First-principles data

formula; symmetry; system; theory; result
Sc4MgZrSi4; #83; -; r²SCAN; "density 3.56 g/cm³; energy above competing phases 52 meV/atom; cohesive energy 4.95 eV/atom; states at Fermi level 0.67 per eV per atom"
Co3Ni2Be5; P4/mmm; no spin; r²SCAN; "density 6.59 g/cm³; cohesive energy 4.56 eV/atom; states at Fermi level 0.489 per eV per atom"